Relaxed structures from a DFT study of these cases, among others:
- the reaction OH(surface) + HCl(g) → Cl(surface) + H2O(g) on β-Si3N4(0001) with 6.0 OH and 6.0 NH per nm², after replacing 0.7 OH per nm² by Cl
- the reaction OH(surface) + 1/2 Cl2(g) → Cl(surface) + 1/2 O2(g) + 1/2 H2(g) on β-Si3N4(0001) with 6.0 OH and 6.0 NH per nm², after replacing 0.7 OH per nm² by Cl
- the reaction OH(surface) + HCl(g) → Cl(surface) + H2O(g) on β-Si3N4(0001) with 6.0 OH and 6.0 NH per nm², after replacing 2.0 OH per nm² by Cl
- the reaction OH(surface) + 1/2 Cl2(g) → Cl(surface) + 1/2 O2(g) + 1/2 H2(g) on β-Si3N4(0001) with 6.0 OH and 6.0 NH per nm², after replacing 2.0 OH per nm² by Cl
- the reaction OH(surface) + HCl(g) → Cl(surface) + H2O(g) on β-Si3N4(0001) with 6.0 OH and 6.0 NH per nm², after replacing 4.0 OH per nm² by Cl
- the reaction OH(surface) + 1/2 Cl2(g) → Cl(surface) + 1/2 O2(g) + 1/2 H2(g) on β-Si3N4(0001) with 6.0 OH and 6.0 NH per nm², after replacing 4.0 OH per nm² by Cl
- the reaction OH(surface) + HCl(g) → Cl(surface) + H2O(g) on β-Si3N4(0001) with 6.0 OH and 6.0 NH per nm², after replacing 6.0 OH per nm² by Cl
- the reaction OH(surface) + 1/2 Cl2(g) → Cl(surface) + 1/2 O2(g) + 1/2 H2(g) on β-Si3N4(0001) with 6.0 OH and 6.0 NH per nm², after replacing 6.0 OH per nm² by Cl

They can include metastable forms and reference structures, such as a clean host or a free molecule. Learned potentials proposed many of the starting structures, and made any amorphous part.

The surface at one coverage (ClH35N60O8Si45), relaxed in r2SCAN+rVV10 with the first 60 atoms held:
149
Lattice="13.1581 0 0 -6.5791 11.3953 0 0 0 28" pbc="T T F"
H 10.907 0.976 2
H 6.859 1.361 2
H 1.971 1.461 2
H 4.328 4.775 2
H 0.28 5.159 2
H 8.55 5.26 2
H -2.251 8.573 2
H 6.859 8.958 2
H 1.971 9.058 2
H 4.546 1.866 2.36
H -0.657 2.727 2.36
H 9.269 3.005 2.359
H -2.033 5.664 2.36
H 5.922 6.525 2.36
H 2.689 6.803 2.359
H 4.546 9.463 2.36
H -0.657 10.323 2.36
H -3.89 10.602 2.359
N 8.772 0 3.197
Si 10.487 0.212 3.197
Si 7.731 1.379 3.197
Si 1.52 2.207 3.197
N -0.203 2.392 3.197
N 4.609 2.426 3.197
N 8.752 2.779 3.197
N 2.193 3.798 3.197
Si 3.908 4.011 3.197
Si 1.152 5.177 3.197
Si 8.099 6.006 3.197
N -1.97 6.225 3.197
N 6.376 6.191 3.197
N 2.173 6.577 3.197
N -4.386 7.597 3.197
Si -2.672 7.809 3.197
Si 7.731 8.975 3.197
Si 1.52 9.804 3.197
N -0.203 9.989 3.197
N 4.609 10.023 3.197
N -4.406 10.375 3.197
N 4.386 0 4.649
N 10.985 1.02 4.649
N 1.97 1.372 4.649
N 6.783 1.406 4.649
Si 5.059 1.591 4.649
Si -1.152 2.42 4.649
Si 9.251 3.586 4.649
N -2.193 3.799 4.649
N 4.406 4.818 4.649
N 0.203 5.205 4.649
N 8.549 5.171 4.649
Si -1.52 5.389 4.649
Si 5.427 6.218 4.649
Si 2.672 7.384 4.649
N 4.386 7.597 4.649
N -2.173 8.617 4.649
N 1.97 8.969 4.649
N 6.782 9.003 4.649
Si 5.059 9.188 4.649
Si -1.152 10.017 4.649
Si -3.908 11.183 4.649
N 8.771 0.002 6.117
Si 10.492 0.199 6.098
Si 7.739 1.391 6.1
Si 1.506 2.211 6.096
N -0.219 2.399 6.098
N 4.614 2.406 6.101
N 8.767 2.789 6.098
N 2.194 3.799 6.117
Si 3.915 3.994 6.098
Si 1.163 5.189 6.097
Si 8.083 6.005 6.097
N -1.963 6.212 6.103
N 6.358 6.195 6.1
N 2.186 6.59 6.099
N -4.386 7.596 6.12
Si -2.668 7.798 6.103
Si 7.739 8.986 6.095
Si 1.508 9.807 6.097
N -0.222 9.985 6.099
N 4.614 10.006 6.098
N -4.393 10.386 6.099
N 11.002 0.993 7.547
N 1.944 1.378 7.548
N 6.8 1.43 7.55
N 4.416 4.791 7.549
N 0.221 5.224 7.549
N 8.52 5.168 7.546
N 1.969 8.982 7.54
N 6.795 9.019 7.543
Si 5.081 1.584 7.568
Si -1.162 2.404 7.562
Si 9.243 3.597 7.564
Si -1.497 5.38 7.56
Si 5.412 6.2 7.563
Si 2.666 7.405 7.563
N -2.173 8.598 7.574
Si 5.075 9.183 7.562
Si -1.154 10.006 7.569
Si -3.915 11.203 7.56
N -2.193 3.796 7.661
N 4.387 7.594 7.664
N -2.196 11.392 7.664
N -0.132 10.014 8.925
Si 10.48 0.224 9.018
Si 7.729 1.347 9.022
Si 1.538 2.22 9.013
N -0.165 2.42 8.967
N 4.568 2.445 8.969
N 8.757 2.728 8.968
Si 3.891 4.02 9.017
Si 1.154 5.159 9.015
Si 8.107 6.001 9.012
N -2.015 6.231 8.969
N 6.407 6.207 8.971
N 2.173 6.535 8.964
Si -2.704 7.79 9.006
Si 7.721 8.951 9.007
Si 1.55 9.817 9.009
N 4.579 10.041 8.973
N -4.42 10.33 8.958
N 8.788 0.002 9.14
N 2.194 3.799 9.139
N 8.759 7.587 9.121
H 4.128 1.824 9.647
H 9.526 2.636 9.631
H -0.472 3.13 9.632
H -2.46 5.607 9.641
H 2.929 6.466 9.644
H 6.103 6.916 9.638
H 4.107 9.423 9.633
H -3.692 10.316 9.668
H -0.538 10.455 9.743
H 11.856 1.403 10.25
H 1.802 0.467 10.307
O 10.939 1.093 10.321
O 6.771 1.329 10.339
O 2.056 1.4 10.328
H 6.053 1.976 10.284
H 8.457 4.235 10.258
O 4.339 4.886 10.325
O 0.181 5.112 10.326
H 5.259 5.186 10.269
O 8.643 5.186 10.319
H -0.517 5.782 10.299
H 1.827 8.069 10.305
O 6.756 8.905 10.321
O 2.08 9.003 10.322
H 6.025 9.541 10.256
Cl -2.16 8.7 10.788

The surface at one coverage (Cl3H33N60O6Si45), relaxed in r2SCAN+rVV10 with the first 60 atoms held:
147
Lattice="13.1581 0 0 -6.5791 11.3953 0 0 0 28" pbc="T T F"
H 10.907 0.976 2
H 6.859 1.361 2
H 1.971 1.461 2
H 4.328 4.775 2
H 0.28 5.159 2
H 8.55 5.26 2
H -2.251 8.573 2
H 6.859 8.958 2
H 1.971 9.058 2
H 4.546 1.866 2.36
H -0.657 2.727 2.36
H 9.269 3.005 2.359
H -2.033 5.664 2.36
H 5.922 6.525 2.36
H 2.689 6.803 2.359
H 4.546 9.463 2.36
H -0.657 10.323 2.36
H -3.89 10.602 2.359
N 8.772 0 3.197
Si 10.487 0.212 3.197
Si 7.731 1.379 3.197
Si 1.52 2.207 3.197
N -0.203 2.392 3.197
N 4.609 2.426 3.197
N 8.752 2.779 3.197
N 2.193 3.798 3.197
Si 3.908 4.011 3.197
Si 1.152 5.177 3.197
Si 8.099 6.006 3.197
N -1.97 6.225 3.197
N 6.376 6.191 3.197
N 2.173 6.577 3.197
N -4.386 7.597 3.197
Si -2.672 7.809 3.197
Si 7.731 8.975 3.197
Si 1.52 9.804 3.197
N -0.203 9.989 3.197
N 4.609 10.023 3.197
N -4.406 10.375 3.197
N 4.386 0 4.649
N 10.985 1.02 4.649
N 1.97 1.372 4.649
N 6.783 1.406 4.649
Si 5.059 1.591 4.649
Si -1.152 2.42 4.649
Si 9.251 3.586 4.649
N -2.193 3.799 4.649
N 4.406 4.818 4.649
N 0.203 5.205 4.649
N 8.549 5.171 4.649
Si -1.52 5.389 4.649
Si 5.427 6.218 4.649
Si 2.672 7.384 4.649
N 4.386 7.597 4.649
N -2.173 8.617 4.649
N 1.97 8.969 4.649
N 6.782 9.003 4.649
Si 5.059 9.188 4.649
Si -1.152 10.017 4.649
Si -3.908 11.183 4.649
N 8.769 -0.001 6.115
Si 10.49 0.202 6.095
Si 7.739 1.393 6.098
Si 1.503 2.208 6.098
N -0.22 2.393 6.098
N 4.612 2.412 6.1
N 8.762 2.793 6.098
N 2.195 3.796 6.115
Si 3.911 4 6.103
Si 1.159 5.185 6.095
Si 8.088 6.008 6.095
N -1.962 6.21 6.098
N 6.36 6.189 6.099
N 2.18 6.591 6.099
N -4.385 7.6 6.115
Si -2.664 7.795 6.097
Si 7.738 8.984 6.103
Si 1.509 9.806 6.103
N -0.217 9.994 6.1
N 4.619 10.01 6.099
N -4.395 10.384 6.1
N 10.969 1.019 7.534
N 1.937 1.365 7.546
N 6.792 1.438 7.546
N 0.212 5.192 7.534
N 8.556 5.185 7.534
N -2.15 8.592 7.546
Si 5.075 1.59 7.561
Si -1.169 2.406 7.56
Si 9.247 3.608 7.56
N 4.406 4.799 7.571
Si -1.499 5.382 7.56
Si 5.421 6.209 7.567
Si 2.666 7.395 7.567
N 1.953 8.979 7.571
N 6.799 9.013 7.571
Si 5.071 9.187 7.567
Si -1.161 10.004 7.561
Si -3.914 11.197 7.561
N 4.386 0 7.663
N -2.193 3.798 7.664
N 4.386 7.597 7.652
N 6.453 6.209 8.919
N 2.15 6.501 8.919
N 4.555 10.081 8.919
Si 10.464 0.241 9.003
Si 7.718 1.385 9.014
Si 1.52 2.193 9.014
N -0.179 2.392 8.97
N 4.556 2.443 8.968
N 8.74 2.757 8.97
Si 3.859 4.005 9.007
Si 1.138 5.143 9.002
Si 8.135 6.011 9.002
N -1.982 6.245 8.97
Si -2.659 7.817 9.014
Si 7.76 8.936 9.007
Si 1.539 9.849 9.007
N -0.162 10.026 8.967
N -4.394 10.321 8.968
N 8.762 0.032 9.116
N 2.17 3.774 9.116
N -4.354 7.589 9.116
H 4.111 1.819 9.64
H 9.499 2.678 9.646
H -0.49 3.09 9.646
H -2.432 5.628 9.646
H -3.631 10.248 9.64
H -0.481 10.723 9.64
H 6.001 6.486 9.781
H 2.616 6.753 9.781
H 4.537 9.55 9.781
H 1.832 0.442 10.303
O 10.894 1.088 10.329
O 6.749 1.325 10.326
H 11.828 1.343 10.316
O 2.057 1.384 10.326
H 6.045 1.989 10.302
H 8.407 4.279 10.315
O 0.188 5.093 10.328
O 8.653 5.215 10.328
H -0.5 5.773 10.312
O -2.227 8.686 10.326
H -1.299 8.961 10.304
Cl 4.405 4.903 10.793
Cl 2.043 8.928 10.793
Cl 6.71 8.96 10.793

The surface at one coverage (Cl6H30N60O3Si45), relaxed in r2SCAN+rVV10 with the first 60 atoms held:
144
Lattice="13.1581 0 0 -6.5791 11.3953 0 0 0 28" pbc="T T F"
H 10.907 0.976 2
H 6.859 1.361 2
H 1.971 1.461 2
H 4.328 4.775 2
H 0.28 5.159 2
H 8.55 5.26 2
H -2.251 8.573 2
H 6.859 8.958 2
H 1.971 9.058 2
H 4.546 1.866 2.36
H -0.657 2.727 2.36
H 9.269 3.005 2.359
H -2.033 5.664 2.36
H 5.922 6.525 2.36
H 2.689 6.803 2.359
H 4.546 9.463 2.36
H -0.657 10.323 2.36
H -3.89 10.602 2.359
N 8.772 0 3.197
Si 10.487 0.212 3.197
Si 7.731 1.379 3.197
Si 1.52 2.207 3.197
N -0.203 2.392 3.197
N 4.609 2.426 3.197
N 8.752 2.779 3.197
N 2.193 3.798 3.197
Si 3.908 4.011 3.197
Si 1.152 5.177 3.197
Si 8.099 6.006 3.197
N -1.97 6.225 3.197
N 6.376 6.191 3.197
N 2.173 6.577 3.197
N -4.386 7.597 3.197
Si -2.672 7.809 3.197
Si 7.731 8.975 3.197
Si 1.52 9.804 3.197
N -0.203 9.989 3.197
N 4.609 10.023 3.197
N -4.406 10.375 3.197
N 4.386 0 4.649
N 10.985 1.02 4.649
N 1.97 1.372 4.649
N 6.783 1.406 4.649
Si 5.059 1.591 4.649
Si -1.152 2.42 4.649
Si 9.251 3.586 4.649
N -2.193 3.799 4.649
N 4.406 4.818 4.649
N 0.203 5.205 4.649
N 8.549 5.171 4.649
Si -1.52 5.389 4.649
Si 5.427 6.218 4.649
Si 2.672 7.384 4.649
N 4.386 7.597 4.649
N -2.173 8.617 4.649
N 1.97 8.969 4.649
N 6.782 9.003 4.649
Si 5.059 9.188 4.649
Si -1.152 10.017 4.649
Si -3.908 11.183 4.649
N 8.775 0 6.11
Si 10.492 0.202 6.101
Si 7.736 1.382 6.099
Si 1.514 2.21 6.099
N -0.215 2.391 6.1
N 4.621 2.416 6.097
N 8.757 2.79 6.1
N 2.191 3.801 6.11
Si 3.912 4.001 6.094
Si 1.158 5.187 6.101
Si 8.087 6.007 6.101
N -1.963 6.215 6.1
N 6.363 6.191 6.098
N 2.18 6.588 6.098
N 8.771 7.595 6.11
Si -2.671 7.803 6.099
Si 7.737 8.985 6.094
Si 1.509 9.805 6.094
N -0.218 9.985 6.097
N 4.615 10.012 6.098
N -4.402 10.391 6.097
N 4.4 4.818 7.531
N 1.973 8.975 7.531
N 6.786 8.998 7.531
N 4.386 0 7.647
N 10.994 1.003 7.566
N 1.989 1.394 7.553
N 6.791 1.379 7.553
Si 5.072 1.586 7.56
Si -1.155 2.412 7.563
Si 9.245 3.593 7.563
N 0.214 5.221 7.566
N 8.53 5.172 7.566
Si -1.511 5.391 7.564
Si 5.414 6.206 7.557
Si 2.668 7.402 7.557
N -2.201 8.623 7.553
Si 5.077 9.182 7.557
Si -1.163 10.008 7.56
Si -3.909 11.197 7.56
N -2.193 3.798 7.651
N 4.386 7.597 7.662
N -0.126 2.416 8.921
N 4.589 2.484 8.919
N 8.734 2.699 8.921
N -2.029 6.28 8.921
N -0.143 9.978 8.919
N -4.445 10.329 8.919
Si 10.465 0.203 9.003
Si 7.744 1.329 8.994
Si 1.556 2.243 8.994
Si 3.915 4.034 9
Si 1.171 5.162 9.003
Si 8.102 6.03 9.003
N 6.406 6.202 8.965
N 2.168 6.545 8.965
Si -2.721 7.823 8.994
Si 7.707 8.97 9
Si 1.536 9.786 9
N 4.584 10.043 8.965
N 2.216 3.818 9.088
N 8.743 7.606 9.088
N 2.199 11.366 9.088
H 2.912 6.501 9.66
H 6.074 6.871 9.659
H 4.171 9.421 9.659
H 4.584 1.957 9.784
H -0.581 2.688 9.783
H 9.198 2.958 9.783
H -2.034 5.75 9.784
H -0.597 10.247 9.783
H -3.986 10.587 9.784
O 4.327 4.875 10.337
O 6.772 8.906 10.336
O 2.058 9.011 10.337
H 5.27 5.078 10.38
H 1.757 8.094 10.386
H 6.124 9.621 10.377
Cl 10.99 1.105 10.794
Cl 6.727 1.344 10.797
Cl 2.051 1.355 10.797
Cl 8.62 5.124 10.794
Cl 0.128 5.166 10.794
Cl -2.199 8.696 10.797

The surface at one coverage (Cl9H27N60Si45), relaxed in r2SCAN+rVV10 with the first 60 atoms held:
141
Lattice="13.1581 0 0 -6.5791 11.3953 0 0 0 28" pbc="T T F"
H 10.907 0.976 2
H 6.859 1.361 2
H 1.971 1.461 2
H 4.328 4.775 2
H 0.28 5.159 2
H 8.55 5.26 2
H -2.251 8.573 2
H 6.859 8.958 2
H 1.971 9.058 2
H 4.546 1.866 2.36
H -0.657 2.727 2.36
H 9.269 3.005 2.359
H -2.033 5.664 2.36
H 5.922 6.525 2.36
H 2.689 6.803 2.359
H 4.546 9.463 2.36
H -0.657 10.323 2.36
H -3.89 10.602 2.359
N 8.772 0 3.197
Si 10.487 0.212 3.197
Si 7.731 1.379 3.197
Si 1.52 2.207 3.197
N -0.203 2.392 3.197
N 4.609 2.426 3.197
N 8.752 2.779 3.197
N 2.193 3.798 3.197
Si 3.908 4.011 3.197
Si 1.152 5.177 3.197
Si 8.099 6.006 3.197
N -1.97 6.225 3.197
N 6.376 6.191 3.197
N 2.173 6.577 3.197
N -4.386 7.597 3.197
Si -2.672 7.809 3.197
Si 7.731 8.975 3.197
Si 1.52 9.804 3.197
N -0.203 9.989 3.197
N 4.609 10.023 3.197
N -4.406 10.375 3.197
N 4.386 0 4.649
N 10.985 1.02 4.649
N 1.97 1.372 4.649
N 6.783 1.406 4.649
Si 5.059 1.591 4.649
Si -1.152 2.42 4.649
Si 9.251 3.586 4.649
N -2.193 3.799 4.649
N 4.406 4.818 4.649
N 0.203 5.205 4.649
N 8.549 5.171 4.649
Si -1.52 5.389 4.649
Si 5.427 6.218 4.649
Si 2.672 7.384 4.649
N 4.386 7.597 4.649
N -2.173 8.617 4.649
N 1.97 8.969 4.649
N 6.782 9.003 4.649
Si 5.059 9.188 4.649
Si -1.152 10.017 4.649
Si -3.908 11.183 4.649
N 8.772 0 6.105
Si 10.488 0.206 6.098
Si 7.735 1.383 6.098
Si 1.513 2.209 6.098
N -0.214 2.388 6.097
N 4.618 2.419 6.098
N 8.754 2.79 6.098
N 2.193 3.798 6.105
Si 3.909 4.005 6.098
Si 1.156 5.182 6.098
Si 8.092 6.007 6.098
N -1.961 6.218 6.098
N 6.365 6.186 6.097
N 2.175 6.588 6.098
N -4.386 7.597 6.105
Si -2.67 7.803 6.098
Si 7.736 8.98 6.098
Si 1.513 9.806 6.098
N -0.214 9.985 6.097
N 4.618 10.016 6.098
N -4.404 10.387 6.098
N 4.386 0 7.647
N 10.967 1.027 7.55
N 1.985 1.384 7.55
N 6.785 1.388 7.55
Si 5.069 1.588 7.557
Si -1.159 2.413 7.557
Si 9.249 3.596 7.557
N -2.193 3.798 7.647
N 4.388 4.825 7.55
N 0.206 5.186 7.55
N 8.564 5.183 7.55
Si -1.51 5.386 7.557
Si 5.42 6.211 7.557
Si 2.67 7.395 7.557
N 4.386 7.597 7.647
N -2.191 8.623 7.55
N 1.985 8.981 7.55
N 6.785 8.985 7.55
Si 5.069 9.185 7.557
Si -1.16 10.01 7.557
Si -3.909 11.193 7.557
N -0.141 2.39 8.922
N 4.58 2.482 8.922
N 8.719 2.725 8.922
N 6.438 6.189 8.922
N -1.999 6.28 8.922
N 2.14 6.524 8.922
N -0.141 9.987 8.922
N 4.58 10.078 8.922
N -4.439 10.322 8.922
Si 10.465 0.221 8.992
Si 7.735 1.355 8.992
Si 1.538 2.222 8.992
Si 3.886 4.019 8.992
Si 1.156 5.154 8.992
Si 8.117 6.021 8.992
Si -2.693 7.818 8.992
Si 7.735 8.952 8.992
Si 1.538 9.819 8.992
N 8.772 0 9.058
N 2.193 3.799 9.058
N -4.386 7.597 9.058
H 4.587 1.956 9.787
H -0.598 2.653 9.786
H 9.174 2.992 9.786
H -1.992 5.755 9.787
H 5.981 6.45 9.786
H 2.594 6.791 9.787
H 4.587 9.553 9.787
H -0.598 10.249 9.786
H -3.984 10.588 9.786
Cl 10.965 1.101 10.796
Cl 2.05 1.35 10.796
Cl 6.723 1.348 10.796
Cl 4.386 4.899 10.796
Cl 0.144 5.146 10.796
Cl 8.629 5.148 10.796
Cl -2.193 8.698 10.796
Cl 2.05 8.947 10.796
Cl 6.723 8.945 10.796
